r2SCAN meta-GGA predicts that Cl diffusion along the coincidence interface of Cu(001) with TiN(001) (coincidence-site match of 13:9 surface cells, θ = 33.7°, TiN strain 1.5%, 1.5%) (remark: this method missed its lab check; an idealized interface; may depend on the cell's width) has an Em of the Cl interstitial/interstitialcy along [110] of 1.23 eV and an Em of the Cl interstitial/interstitialcy along [-110] of 1.23 eV.